Computed values

At the optB86b-vdW level, a parallel bilayer of H-WTe2 in AbA BcB stacking (sites lettered from the bottom, anions in capitals) (remark: not checked against measurements) shows a Δφ (electrostatic potential in vacuum, above minus below) of -54.4 mV, a rigid-layer shear (C) mode frequency of 14.0 cm-1, a LB mode frequency (rigid-layer approximation) of 21.8 cm-1, a splitting between the two highest valence bands at K of 68 meV and an atom-averaged electrostatic potential of the upper layer minus that of the lower layer of -51.8 mV.
At the HSE06-D3(BJ) on r2SCAN+rVV10 geometries level, a bilayer of GaSe-type GaInS2 (S-Ga-In-S from the bottom) on HfSe2 in AbC CaaC stacking (sites lettered from the bottom, anions in capitals, strained to a common lattice) (remark: not checked against measurements) shows a Δφ (electrostatic potential in vacuum, above minus below) of -318.6 mV.
According to rev-vdW-DF2, a bilayer of GaSe-type Ga2SSe (S-Ga-Ga-Se from the bottom) midway between AbbA BccB and AbbA CaaC stacking (sites lettered from the bottom, anions in capitals) (remark: not checked against measurements) has a Δφ (electrostatic potential in vacuum, above minus below) of 501.9 mV.
At the HSE06-D3(BJ) on r2SCAN+rVV10 geometries level, an antiparallel bilayer of MgCl2 on PtS2 halfway between AbC AcB and AbC BaC stacking (sites lettered from the bottom, anions in capitals, strained to a common lattice) (remark: not checked against measurements) shows a Δφ (electrostatic potential in vacuum, above minus below) of 110.8 mV.
At the HSE06-D3(BJ) on r2SCAN+rVV10 geometries level, an antiparallel bilayer of CdCl2 on ZrSe2 in AbC CbA stacking (sites lettered from the bottom, anions in capitals, strained to a common lattice) (remark: not checked against measurements) shows a Δφ (electrostatic potential in vacuum, above minus below) of 69.9 mV.
According to HSE06-D3(BJ) on r2SCAN+rVV10 geometries, single-layer GaS covered by an antiparallel MgCl2 monolayer in the AbbA AcB arrangement (sites lettered from the bottom, anions in capitals, strained to a common lattice) (remark: not checked against measurements) has a Δφ (electrostatic potential in vacuum, above minus below) of 32.3 mV.
At the rev-vdW-DF2 level, an antiparallel bilayer of GaSe-type AlSe on HfSe2 in AbC CbbC stacking (sites lettered from the bottom, anions in capitals, strained to a common lattice) (remark: not checked against measurements) shows a Δφ (electrostatic potential in vacuum, above minus below) of 146.7 mV.
At the rev-vdW-DF2 level, a bilayer of GaSe-type Ga2SSe (Se-Ga-Ga-S from the bottom) on ZrS2 in AbC BccB stacking (sites lettered from the bottom, anions in capitals, strained to a common lattice) (remark: not checked against measurements) shows a Δφ (electrostatic potential in vacuum, above minus below) of -180.0 mV, a rigid-layer shear (C) mode frequency of 13.0 cm-1 and a LB mode frequency (rigid-layer approximation) of 33.2 cm-1.
According to HSE06-D3(BJ) on r2SCAN+rVV10 geometries, monolayer MgCl2 on monolayer SnS2 (parallel, AbC AbC stacking) (sites lettered from the bottom, anions in capitals, strained to a common lattice) (remark: not checked against measurements) has a Δφ (electrostatic potential in vacuum, above minus below) of 79.5 mV.
According to optB86b-vdW, a parallel bilayer of CdI2-type ZnBr2 on ZrS2 midway between AbC AbC and AbC BcA stacking (sites lettered from the bottom, anions in capitals, strained to a common lattice) (remark: not checked against measurements) has a Δφ (electrostatic potential in vacuum, above minus below) of 94.1 mV.
According to optB86b-vdW, an antiparallel bilayer of GaSe-type InS on ZrSe2 midway between AbC AccA and AbC BaaB stacking (sites lettered from the bottom, anions in capitals, strained to a common lattice) (remark: not checked against measurements) has a Δφ (electrostatic potential in vacuum, above minus below) of -22.2 mV.